BEEF-vdW on rescaled rev-vdW-DF2 geometries run on one Zn-for-Si substitution 4.5 Å deep in IrSi(011) with Si termination, b < a < c setting (remark: the same calculation in rev-vdW-DF2 missed its lab check on pure metals) finished: substitutional formation energy E_form (Zn supplied by solid zinc, Si removed to solid silicon) = 1.68 eV
DFT (r2SCAN) run on monoclinic HfO2 (P21/c), Si migration by the vacancy mechanism, path: the lowest for long-range travel along one line, on Hf's site, paired with a vacancy of Hf, charge -4 (remark: a rival form or path lies close; not checked against measurements) finished: migration volume (positive if pressure raises the barrier) = -13.3 Å³, ∂Em/∂ε_biax in the (001) plane, tensile strain positive = 143 meV/%, slope of the hopping barrier versus tensile strain for uniaxial loading along [100] = -5 meV/%
ωB97M-V without VV10//ωB97X-D3(BJ) run on gaseous SiEtCl3, name: trichloro(ethyl)silane finished: magnitude of the dipole moment = 2.07 D
PBE0-D3(BJ)/SMD//B3LYP-D4 with no outer waters and a literature proton hydration energy run on [WO₂Cl(OH)₃]²⁻ + H⁺ + Cl⁻ ⇌ [WO₂Cl₂(OH)₂]²⁻ + H₂O in water (remark: not checked against measurements, and ωB97M-V/SMD's mean absolute error on binding constants is 8.1 log units) finished: common logarithm of the reaction equilibrium constant at 25 °C = 12.4
DFT (LDA) run on Gd,Ge-codoped t-HfO₂ (P42/nmc) with 12.5% Gd and 6.25% Ge on the cation sublattice and 3.12% of O sites vacant for charge compensation, 0 GPa, Hf₂₆Gd₄Ge₂O₆₂ quasirandom supercell, single configuration (remark: not checked against measurements; the tetragonal cell is distorted, and is tetragonal only on average; 4f levels left out) finished: calculated band gap (counting any defect levels) = 4.15 eV
hybrid DFT (HSE06) run on O vacancy with added H near the interface of orthorhombic Hf0.5Zr0.5O2(100) on amorphous SiO2, 0.7 Å from interface 1, on the orthorhombic Hf₀.₅Zr₀.₅O₂ side (remark: one site in one model; the passivant doesn't stay bonded at the defect; includes a wider rearrangement of the stack; its depth differs with its charge; not checked against measurements) finished: binding energy (positive if bound) relative to interstitial H 6.2 Å into the orthorhombic Hf0.5Zr0.5O2 (Fermi level at the VBM of orthorhombic Hf0.5Zr0.5O2) = 1.11 eV, binding energy (positive if bound) relative to interstitial H 6.2 Å into the orthorhombic Hf0.5Zr0.5O2 (Fermi level at mid-gap of orthorhombic Hf0.5Zr0.5O2) = 1.11 eV
ωB97M-V/SMD//B3LYP-D4 with no outer waters run on [MoO₃(C₂O₄)]²⁻ dianion in the aqueous phase, distorted trigonal bipyramidal, singlet, ligand bound by 2 carboxyl O; ligand, in any protonation state: oxalate finished: partial charge on Mo from IAO population analysis = 1.83 e, intrinsic atomic orbital charge on the oxalate ligand = -1.49 e, mean intrinsic atomic orbital (IAO) charge per oxo group = -0.78 e
a mean-field microkinetic model on optB88-vdW//rev-vdW-DF2 (worse than guessing on published processes) run on thermal ALD of RhAl on Al/Rh-terminated RhAl(110) from Rh(acac)3, then Al(CH3)2Cl, then H2, doses: 10 Pa for 2 s then 100 Pa for 10 s then 100 Pa for 10 s, with 5 s purges, acac: acetylacetonate (remark: this model missed its lab check; the model has no sink for the precursor's carbon, so any that stays limits growth; self-limited growth, off the film's composition, with solid Al2O3 favoured) finished: net Al GPC at 400 °C = 0.80 atoms/nm², net Rh GPC at 400 °C = 0.33 atoms/nm²
RPBE//rev-vdW-DF2 run on elementary step Al(CH₃)₃Br* + TiBr₃* → Al(CH₃)₂Br* + Ti(CH₃)Br₃* on the Al-terminated (110) surface of γ-TiAl (remark: may include the slab's own magnetism; the barrier may be too low, as DFT didn't follow the whole path; only an estimate, as no saddle converged) finished: ETS − EIS, with the reactants adsorbed separately as the initial state = 0.44 eV
LC-ωPBE-D3(BJ)/SMD//B3LYP-D4 run on reaction HF + Si(OH)(PH₂)(SiH₃)₂ → SiF(OH)(PH₂)(SiH₃) + SiH₄ in aqueous solution, 1 M undissociated species in pure water, implicit solvent only (remark: checked against only a few measurements; the continuum hydrates HF too weakly) finished: ΔG_rxn at 25 °C = -125.3 kJ/mol
B2GP-PLYP-D3(BJ)//ωB97X-D3(BJ) run on gas-phase dissociative ionization e⁻ + HfCl3(NHMe) → HfCl3⁺ + NHMe + 2 e⁻ (remark: not checked against measurements) finished: thermodynamic threshold energy at 0 K = 12.24 eV
harmonic transition-state theory on rev-vdW-DF2 run on the reaction C2H6* → C2H5* + H* on Si-terminated MnP-type RhSi(011) (axes b < a < c) (remark: this method missed its lab check on barriers) finished: decadic logarithm of the forward rate coefficient in s⁻¹ at 200 °C = 0.7, decadic logarithm of the forward rate coefficient in s⁻¹ at 300 °C = 2.6, decadic logarithm of the forward rate coefficient in s⁻¹ at 400 °C = 3.9, log10(k_rev/s⁻¹) at 300 °C, per site at unit coverages = 1.1, log10 of the fraction of gas-phase collisions with the surface that lead to reaction at 300 °C = -9.3
hybrid DFT (HSE06) run on O vacancy decorated with 2 H atoms near the amorphous Al₂O₃/amorphous InGaZn₄O₇ interface, 0.4 Å from interface 2 on the amorphous Al₂O₃ side (remark: one site in one model; a nearby site is lower; a lower state of another sort isn't counted; includes a wider rearrangement of the stack; an unsure charge correction; a lower structure may be missing; not checked against measurements) finished: total energy gain from adding 2 free H atoms, charge state +2 throughout = 4.44 eV
PBE0-D3(BJ)/SMD//B3LYP-D4 run on the aqueous cleavage of the Si-C bond of Si(OH)3-CH2SiH3 (a cluster model of SiC or SiCO) by HF, 1 further explicit water, etchant at 1 mol/L, dissociative path (remark: this method missed its lab check; the change with temperature is unreliable) finished: per-bond log10 TST rate (rate in s⁻¹) for 1 M etchant at T = 80 °C = -11.8
r²SCAN+rVV10 run on Co_2/SiO₂(101) (α-cristobalite, 4.9 Si-CH₃ nm⁻²) (remark: this method missed its lab check; reactions weren't searched for, so a lower one may exist) finished: ΔE (surface-bond-breaking vs lowest-energy intact configuration) = -0.31 eV
DFT (r2SCAN) run on HfZrO4 (P21), P on Hf's site, an ordered alloy finished: Bader charge of the P atom in charge state +1 = 3.82 e, Bader charge of the P atom in charge state -1 = 2.31 e
ωB97X-D3(BJ) run on InF₂ + CH₃F abstraction channel of the gas-phase InF₃ + CH₃ reaction finished: Hirshfeld partial charge on the In atom of the first product = 0.71 e, length of the new carbon–fluorine bond in the second reaction product = 1.39 Å, C-F Mayer BO (bond formed, product 2) = 0.86, Hirshfeld partial charge q(C) in the second product = -0.01 e
RPBE on r²SCAN geometries run on titanium(III) nitride (TiN) (Fm3̄m), Cr_Ti at the unstable stacking fault along the 1/2[11̄0] slip path on (110) (remark: not checked against measurements) finished: E_seg at the site nearest the fault plane, negative for binding = -0.389 eV
RPBE run on sigma-5 (210)[001] symmetric tilt grain boundary in fcc Rh with F impurity, areal solute density 1/0.81 nm⁻² (remark: only its sign in r2SCAN was checked against measurements) finished: change in ideal work of separation per segregant atom, Rice-Wang thermodynamic model, segregant remaining at its as-fractured site (negative if embrittling) = -2.85 eV
ωB97X-D3(BJ) run on gaseous InCl(OH)2, name: chlorodihydroxoindium finished: Hirshfeld charge q(In) = 0.78 e, Hirshfeld charge q(Cl) = -0.27 e, Hirshfeld q(OH) per ligand = -0.26 e
DFT (r2SCAN) run on a-In–Ga–Zn–O with cation ratio In:Ga:Zn = 10:1:1, O atom (bonded to 2 In and 2 Zn; 4.00 Å from the defect) at an O vacancy (charge 0; the missing O was bonded to 2 In and 1 Ga; nearest metals In at 1.7 Å, In at 1.8 Å, Ga at 2.2 Å, In at 3.6 Å and Zn at 3.8 Å) (remark: such values missed their lab check; a learned potential made the glass; it may ionize in a larger cell) finished: electric quadrupole coupling constant C_Q of the O-17 nucleus = 2.46 MHz, asymmetry ηQ of the quadrupole coupling tensor = 0.34
hybrid DFT (HSE06) run on N on O's site in amorphous Ga2O3, at an O site originally bonded to Ga at 1.82 Å, Ga at 1.84 Å, Ga at 1.89 Å (remark: a learned potential made the glass; not checked against measurements, and a related check on crystals missed; the RPA puts such levels lower in energy; one site in one model) finished: (-/+) defect level below the bottom of the conduction band = 1.21 eV
optB88-vdW//r²SCAN+rVV10 run on amorphous InGaZnO4 with 6.9 OH per nm², tetrakis(dimethylamido)hafnium adsorbed on a full inhibitor layer of aniline (bound by aniline + OH* → C6H6N* + H2O; 4.3 per nm²), 1.16 nm² cell (remark: not checked against measurements; one patch of a glass that a learned potential made; the slab has a lower form) finished: non-dissociative adsorption energy (negative if bound) = -1.07 eV
ωB97M-V/SMD//B3LYP-D4 run on Si(OSiH₃)₃-F(aq), initial state, bond at the dash not yet attacked finished: Si(central)–F(leaving) Wiberg index = 0.63, central Si atomic charge (IAO) = 2.02 e, intrinsic atomic orbital (IAO) charge of the departing fluorine = -0.58 e, highest occupied orbital eigenvalue εH = -11.240 eV, lowest virtual orbital energy εL (possibly a diffuse state) = 0.705 eV